Calculated properties

Q: What does r2SCAN+rVV10 give for the reaction In-O + H2 → In-H + H-O of one molecule with one In-O bond in amorphous phase of InGaZnO4 (at one 2.09 Å bond picked for a low transition state, with the attacked In bonded to 5 O, and the leaving O to 1 Zn and 2 In at angles of 93° and 132° to the bond) (remark: a learned potential made the glass; other bonds change too; includes a lasting rearrangement of the glass)?
A: The zero-point energy correction to the pre-reaction complex energy (relative to the free gas and the empty glass) is 0.13 eV.